DFT results

Calculations on an O atom (bonded to 2 Ga and 1 Zn; 3.08 Å from the defect) at an O vacancy holding two H (charge 0; as two H on metals; the missing O was bonded to 1 In, 1 Ga and 1 Zn; nearest metals Zn at 2.6 Å, In at 2.6 Å, Ga at 2.7 Å, Zn at 2.9 Å and Zn at 3.2 Å) in low-density a-InGaZnO4 (ρ = 5.53 g/cm³) with r²SCAN (remark: not checked against measurements; a learned potential made the glass; with the core hole its sign may differ) yield an initial-state O 1s core-level shift (CLS) from the mean O binding energy in the defect-free film of -0.18 eV and a ΔEB(O 1s, initial state) with respect to the same site in the defect-free cell of -0.40 eV.
Calculations on an O atom (bonded to 2 Ga and 1 Zn; 3.15 Å from the defect) at interstitial H (charge -1; as a hydroxyl; nearest metals In at 2.5 Å, Zn at 2.5 Å, In at 2.9 Å, Zn at 3.0 Å and In at 3.2 Å) in In-Ga-Zn oxide (amorphous, 2:2:1 metal atomic ratio) with r²SCAN (remark: not checked against measurements; a learned potential made the glass; metals trap two of the electrons, and in HSE06 such forms are almost never as stable as charge +1; includes a lasting rearrangement of the glass; without the cell's charged background, about 0.2 eV higher per unit of positive charge; with the core hole its sign may differ) yield an initial-state O 1s core-level shift (CLS) from the mean O binding energy in the defect-free film of -0.21 eV and a ΔEB(O 1s, initial state) with respect to the same site in the defect-free cell of -0.38 eV.
With r²SCAN, we obtain for an O atom (bonded to 2 In and 1 Ga; 3.49 Å from the defect) at an O vacancy (charge 0; the missing O was bonded to 2 In and 2 Ga; nearest metals In at 2.0 Å, In at 2.0 Å, Ga at 2.1 Å, Ga at 2.5 Å and Ga at 3.1 Å) in amorphous In-Ga oxide (In:Ga = 1:5) (remark: not checked against measurements; a learned potential made the glass; with the core hole its sign may differ) an initial-state O 1s core-level shift (CLS) from the mean O binding energy in the defect-free film of -0.49 eV and a ΔEB(O 1s, initial state) with respect to the same site in the defect-free cell of -0.21 eV.
With r²SCAN, we obtain for an O atom (bonded to 1 In, 1 Ga and 1 Zn; 2.70 Å from the defect) at an O vacancy holding one H (charge +1; as H on metal; the missing O was bonded to 2 Ga and 1 Zn; nearest metals Ga at 2.0 Å, Ga at 2.0 Å, Zn at 2.9 Å, Ga at 3.2 Å and Ga at 3.3 Å) in In-Ga-Zn oxide (amorphous, 1:3:2 metal atomic ratio) (remark: not checked against measurements; a learned potential made the glass; without the cell's charged background, about 0.2 eV higher per unit of positive charge; with the core hole its sign may differ) an initial-state O 1s core-level shift (CLS) from the mean O binding energy in the defect-free film of 0.18 eV and a ΔEB(O 1s, initial state) with respect to the same site in the defect-free cell of 0.23 eV.
With r²SCAN, we obtain for an O atom (bonded to 2 In and 1 Ga; 2.52 Å from the defect) at an O vacancy holding one H (charge +1; as H on metal; the missing O was bonded to 2 In and 1 Ga; nearest metals Ga at 1.6 Å, In at 2.1 Å, In at 2.9 Å, In at 3.1 Å and Ga at 3.2 Å) in In-Ga-Zn oxide (amorphous, 4:2:3 metal atomic ratio) (remark: not checked against measurements; a learned potential made the glass; without the cell's charged background, about 0.2 eV higher per unit of positive charge; with the core hole its sign may differ) an initial-state O 1s core-level shift (CLS) from the mean O binding energy in the defect-free film of 0.25 eV and a ΔEB(O 1s, initial state) with respect to the same site in the defect-free cell of -0.01 eV.
Calculations on an O atom (bonded to 2 In and 2 Zn; 2.73 Å from the defect) at an O vacancy holding two H (charge +2; as one H on metal and a hydroxyl; the missing O was bonded to 1 In, 1 Ga and 2 Zn; nearest metals In at 2.0 Å, Zn at 2.2 Å, Zn at 2.4 Å, Ga at 2.6 Å and Zn at 3.5 Å) in In-Ga-Zn oxide (amorphous, 1:1:2 metal atomic ratio) with r²SCAN (remark: not checked against measurements; a learned potential made the glass; includes a lasting rearrangement of the glass; without the cell's charged background, about 0.2 eV higher per unit of positive charge; with the core hole its sign may differ) yield an initial-state O 1s core-level shift (CLS) from the mean O binding energy in the defect-free film of 0.25 eV and a ΔEB(O 1s, initial state) with respect to the same site in the defect-free cell of 0.01 eV.
With r²SCAN, we obtain for an O atom (bonded to 2 Ga and 2 Zn; 3.50 Å from the defect) at an O vacancy (charge 0; the missing O was bonded to 1 In, 1 Ga and 1 Zn; nearest metals Ga at 1.5 Å, Zn at 1.6 Å, In at 2.2 Å, Zn at 3.3 Å and Zn at 3.4 Å) in amorphous In-Ga-Zn oxide (In:Ga:Zn = 2:1:2) (remark: not checked against measurements; a learned potential made the glass; with the core hole its sign may differ) an initial-state O 1s core-level shift (CLS) from the mean O binding energy in the defect-free film of 0.45 eV and a ΔEB(O 1s, initial state) with respect to the same site in the defect-free cell of 0.01 eV.
Calculations on an O atom (bonded to 4 In; 2.58 Å from the defect) at an O vacancy (charge +2; the missing O was bonded to 4 In; nearest metals In at 2.0 Å, In at 2.3 Å, In at 2.4 Å, In at 2.4 Å and Ga at 3.3 Å) in In-Ga-Zn oxide (amorphous, 3:1:2 metal atomic ratio) with r²SCAN (remark: not checked against measurements; a learned potential made the glass; includes a lasting rearrangement of the glass; without the cell's charged background, about 0.2 eV higher per unit of positive charge; with the core hole its sign may differ) yield an initial-state O 1s core-level shift (CLS) from the mean O binding energy in the defect-free film of 0.51 eV and a ΔEB(O 1s, initial state) with respect to the same site in the defect-free cell of -0.07 eV.
Calculations on an O atom (bonded to 2 In and 2 Zn; 2.89 Å from the defect) at an O vacancy holding one H (charge +1; as H on metal; the missing O was bonded to 3 In and 1 Ga; nearest metals In at 2.2 Å, In at 2.3 Å, Zn at 2.8 Å, In at 2.8 Å and Ga at 3.3 Å) in In-Ga-Zn oxide (amorphous, 4:1:1 metal atomic ratio) with r²SCAN (remark: not checked against measurements; a learned potential made the glass; without the cell's charged background, about 0.2 eV higher per unit of positive charge; with the core hole its sign may differ) yield an initial-state O 1s core-level shift (CLS) from the mean O binding energy in the defect-free film of 0.16 eV and a ΔEB(O 1s, initial state) with respect to the same site in the defect-free cell of 0.19 eV.
With r²SCAN, we obtain for an O atom (bonded to 2 In and 2 Zn; 3.50 Å from the defect) at an O vacancy (charge 0; the missing O was bonded to 2 In and 1 Zn; nearest metals In at 1.7 Å, Zn at 2.0 Å, In at 2.2 Å, In at 3.1 Å and Zn at 3.8 Å) in amorphous In-Zn oxide (In:Zn = 1:1) (remark: not checked against measurements; a learned potential made the glass; with the core hole its sign may differ) an initial-state O 1s core-level shift (CLS) from the mean O binding energy in the defect-free film of 0.39 eV and a ΔEB(O 1s, initial state) with respect to the same site in the defect-free cell of -0.15 eV.
With r²SCAN, we obtain for an O atom (bonded to 3 Ga; 2.81 Å from the defect) at an O vacancy (charge 0; the missing O was bonded to 2 Ga; nearest metals Ga at 1.3 Å, Ga at 1.6 Å, Ga at 3.0 Å, Ga at 3.5 Å and Ga at 3.7 Å) in Ga2O3 in the amorphous phase (remark: not checked against measurements; a learned potential made the glass; includes a lasting rearrangement of the glass; with the core hole its sign may differ) an initial-state O 1s core-level shift (CLS) from the mean O binding energy in the defect-free film of -0.47 eV and a ΔEB(O 1s, initial state) with respect to the same site in the defect-free cell of -0.26 eV.
With r²SCAN, we obtain for an O atom (bonded to 1 In, 1 Ga and 2 Zn; 3.18 Å from the defect) at an O vacancy holding one H (charge +1; as H on metal; the missing O was bonded to 3 In and 1 Ga; nearest metals Ga at 1.8 Å, In at 2.2 Å, In at 2.3 Å, In at 2.3 Å and In at 3.4 Å) in In-Ga-Zn oxide (amorphous, 5:1:3 metal atomic ratio) (remark: not checked against measurements; a learned potential made the glass; without the cell's charged background, about 0.2 eV higher per unit of positive charge; with the core hole its sign may differ) an initial-state O 1s core-level shift (CLS) from the mean O binding energy in the defect-free film of 0.46 eV and a ΔEB(O 1s, initial state) with respect to the same site in the defect-free cell of 0.08 eV.
With r²SCAN, we obtain for an O atom (bonded to 3 In; 2.94 Å from the defect) at an O vacancy holding two H (charge +2; as one H on metal and a hydroxyl; the missing O was bonded to 3 In; nearest metals In at 1.9 Å, In at 2.1 Å, In at 2.3 Å, In at 3.1 Å and Ga at 3.3 Å) in In-Ga-Zn oxide (amorphous, 2:1:1 metal atomic ratio) (remark: not checked against measurements; a learned potential made the glass; without the cell's charged background, about 0.2 eV higher per unit of positive charge; with the core hole its sign may differ) an initial-state O 1s core-level shift (CLS) from the mean O binding energy in the defect-free film of -0.23 eV and a ΔEB(O 1s, initial state) with respect to the same site in the defect-free cell of -0.07 eV.
With r²SCAN, we obtain for an O atom (bonded to 2 In and 2 Zn; 3.05 Å from the defect) at interstitial H (charge -1; as H on metal; nearest metals Zn at 1.6 Å, Zn at 1.8 Å, Zn at 2.3 Å, Zn at 3.1 Å and In at 3.3 Å) in amorphous In-Zn oxide (In:Zn = 1:2) (remark: not checked against measurements; a learned potential made the glass; usually not the lowest form at this charge; includes a lasting rearrangement of the glass; without the cell's charged background, about 0.2 eV higher per unit of positive charge; with the core hole its sign may differ) an initial-state O 1s core-level shift (CLS) from the mean O binding energy in the defect-free film of -0.11 eV and a ΔEB(O 1s, initial state) with respect to the same site in the defect-free cell of -0.15 eV.
With r²SCAN, we obtain for an O atom (bonded to 3 Zn; 3.06 Å from the defect) at interstitial H (charge -1; as H on metal; nearest metals Zn at 1.7 Å, In at 1.9 Å, Zn at 2.8 Å, Zn at 2.9 Å and Zn at 3.2 Å) in In-Ga-Zn oxide (amorphous, 1:3:6 metal atomic ratio) (remark: not checked against measurements; a learned potential made the glass; usually not the lowest form at this charge; without the cell's charged background, about 0.2 eV higher per unit of positive charge; with the core hole its sign may differ) an initial-state O 1s core-level shift (CLS) from the mean O binding energy in the defect-free film of -0.47 eV and a ΔEB(O 1s, initial state) with respect to the same site in the defect-free cell of -0.22 eV.
Calculations on an O atom (bonded to 3 In; 3.64 Å from the defect) at an O vacancy (charge 0; the missing O was bonded to 3 In and 1 Ga; nearest metals In at 1.9 Å, In at 2.2 Å, In at 2.5 Å, Ga at 3.1 Å and Ga at 3.5 Å) in a-In-Ga-O (cation ratio In:Ga = 3:1) with r²SCAN (remark: not checked against measurements; a learned potential made the glass; it may ionize in a larger cell; includes a lasting rearrangement of the glass; with the core hole its sign may differ) yield an initial-state O 1s core-level shift (CLS) from the mean O binding energy in the defect-free film of -0.14 eV and a ΔEB(O 1s, initial state) with respect to the same site in the defect-free cell of -0.21 eV.
With r²SCAN, we obtain for an O atom (bonded to 1 In and 3 Zn; 2.91 Å from the defect) at interstitial H (charge -1; as H on metal; nearest metals Ga at 1.7 Å, Zn at 2.0 Å, Zn at 2.4 Å, Zn at 2.8 Å and Zn at 3.2 Å) in In-Ga-Zn oxide (amorphous, 2:1:3 metal atomic ratio) (remark: not checked against measurements; a learned potential made the glass; usually not the lowest form at this charge; without the cell's charged background, about 0.2 eV higher per unit of positive charge; with the core hole its sign may differ) an initial-state O 1s core-level shift (CLS) from the mean O binding energy in the defect-free film of -0.13 eV and a ΔEB(O 1s, initial state) with respect to the same site in the defect-free cell of -0.07 eV.
With PBEsol on HSE06 geometries, we obtain for the model's only O atom bonded to one Al and one Si in the amorphous SiO2 on the channel's upper face in a stack of Al-doped HfO2/SiO2 on Si(001) (remark: atoms' shifts narrowly missed their lab check; one small model of the interface) an initial-state O 1s binding-energy shift (relative to the mean line inside the amorphous SiO2 on the channel's upper face) of -0.30 eV.
Calculations on an O atom (bonded to 1 In and 2 Zn; 3.36 Å from the defect) at an O vacancy holding one H (charge +1; as H on metal; the missing O was bonded to 3 In; nearest metals In at 2.1 Å, In at 2.2 Å, In at 2.9 Å, In at 3.5 Å and Zn at 3.6 Å) in a-In-Zn-O (cation ratio In:Zn = 1:5) with r²SCAN (remark: not checked against measurements; a learned potential made the glass; without the cell's charged background, about 0.2 eV higher per unit of positive charge; with the core hole its sign may differ) yield an initial-state O 1s core-level shift (CLS) from the mean O binding energy in the defect-free film of -0.52 eV and a ΔEB(O 1s, initial state) with respect to the same site in the defect-free cell of -0.02 eV.
With r²SCAN, we obtain for an O atom (bonded to 2 In and 1 Ga; 2.66 Å from the defect) at an O vacancy holding two H (charge +2; as one H on metal and a hydroxyl; the missing O was bonded to 1 In and 2 Ga; nearest metals In at 2.0 Å, Ga at 2.2 Å, Ga at 2.2 Å, Ga at 3.2 Å and In at 3.3 Å) in a-In-Ga-O (cation ratio In:Ga = 1:1) (remark: not checked against measurements; a learned potential made the glass; the structure isn't a minimum in HSE06; without the cell's charged background, about 0.2 eV higher per unit of positive charge; with the core hole its sign may differ) an initial-state O 1s core-level shift (CLS) from the mean O binding energy in the defect-free film of -0.33 eV and a ΔEB(O 1s, initial state) with respect to the same site in the defect-free cell of 0.11 eV.
Calculations on an O atom (bonded to 2 In and 1 Ga; 3.88 Å from the defect) at an O vacancy holding two H (charge 0; as two H on metals; the missing O was bonded to 3 In; nearest metals In at 1.7 Å, In at 2.3 Å, In at 2.3 Å, In at 3.1 Å and In at 3.6 Å) in In-Ga-Zn oxide (amorphous, 10:1:1 metal atomic ratio) with r²SCAN (remark: not checked against measurements; a learned potential made the glass; with the core hole its sign may differ) yield an initial-state O 1s core-level shift (CLS) from the mean O binding energy in the defect-free film of -0.17 eV and a ΔEB(O 1s, initial state) with respect to the same site in the defect-free cell of 0.02 eV.
Calculations on an O atom (bonded to 3 Ga; 3.91 Å from the defect) at interstitial H (charge +1; as a hydroxyl; nearest metals Ga at 2.2 Å, Ga at 2.3 Å, Ga at 2.6 Å, Ga at 2.8 Å and Ga at 3.4 Å) in a-Ga-Zn-O (cation ratio Ga:Zn = 2:1) with r²SCAN (remark: not checked against measurements; a learned potential made the glass; without the cell's charged background, about 0.2 eV higher per unit of positive charge; with the core hole its sign may differ) yield an initial-state O 1s core-level shift (CLS) from the mean O binding energy in the defect-free film of 0.64 eV and a ΔEB(O 1s, initial state) with respect to the same site in the defect-free cell of 0.01 eV.
With r²SCAN, we obtain for an O atom (bonded to 3 In and 1 Ga; 3.49 Å from the defect) at interstitial H (charge -1; as a hydroxyl; nearest metals Ga at 2.3 Å, Ga at 2.6 Å, Ga at 2.7 Å, In at 2.8 Å and Ga at 3.1 Å) in amorphous In-Ga oxide (In:Ga = 1:2) (remark: not checked against measurements; a learned potential made the glass; metals trap two of the electrons, and in HSE06 such forms are almost never as stable as charge +1; includes a lasting rearrangement of the glass; without the cell's charged background, about 0.2 eV higher per unit of positive charge; with the core hole its sign may differ) an initial-state O 1s core-level shift (CLS) from the mean O binding energy in the defect-free film of 0.10 eV and a ΔEB(O 1s, initial state) with respect to the same site in the defect-free cell of -0.37 eV.
Calculations on an O atom (bonded to 1 In and 2 Ga; 2.15 Å from the defect) at interstitial H (charge -1; as a hydroxyl; nearest metals Ga at 2.4 Å, Ga at 2.4 Å, Ga at 2.5 Å, In at 2.7 Å and In at 2.9 Å) in In-Ga-Zn oxide (amorphous, 1:4:1 metal atomic ratio) with r²SCAN (remark: not checked against measurements; a learned potential made the glass; metals trap two of the electrons, and in HSE06 such forms are almost never as stable as charge +1; includes a lasting rearrangement of the glass; without the cell's charged background, about 0.2 eV higher per unit of positive charge; with the core hole its sign may differ) yield an initial-state O 1s core-level shift (CLS) from the mean O binding energy in the defect-free film of 0.29 eV and a ΔEB(O 1s, initial state) with respect to the same site in the defect-free cell of -0.17 eV.
With r²SCAN, we obtain for an O atom (neighbours Zn at 1.94 Å (which has 4 O), Zn at 2.03 Å (4 O), Ga at 2.08 Å (5 O), Zn at 2.17 Å (4 O); 3.08 Å from the defect) at an O vacancy holding one H (charge +1; as H on metal; the missing O was bonded to 2 Ga and 2 Zn; nearest metals Ga at 1.7 Å, Zn at 2.5 Å, Zn at 2.7 Å, Zn at 3.4 Å and Ga at 3.6 Å) in a-Ga-Zn-O (cation ratio Ga:Zn = 1:2) (remark: not checked against measurements; a learned potential made the glass; includes a lasting rearrangement of the glass; without the cell's charged background, about 0.2 eV higher per unit of positive charge; with the core hole its sign may differ) an initial-state O 1s core-level shift (CLS) from the mean O binding energy in the defect-free film of 0.30 eV and a ΔEB(O 1s, initial state) with respect to the same site in the defect-free cell of 0.48 eV.
Calculations on an O atom (bonded to 3 Ga; 3.26 Å from the defect) at an O vacancy holding one H (charge -1; as H on metal; the missing O was bonded to 3 Ga; nearest metals Ga at 1.6 Å, Ga at 1.8 Å, Ga at 2.1 Å, Ga at 3.4 Å and Ga at 3.4 Å) in a-Ga-Zn-O (cation ratio Ga:Zn = 5:1) with r²SCAN (remark: not checked against measurements; a learned potential made the glass; metals trap two of the electrons, and in HSE06 such forms are almost never as stable as charge +1; without the cell's charged background, about 0.2 eV higher per unit of positive charge; with the core hole its sign may differ) yield an initial-state O 1s core-level shift (CLS) from the mean O binding energy in the defect-free film of 0.63 eV and a ΔEB(O 1s, initial state) with respect to the same site in the defect-free cell of -0.04 eV.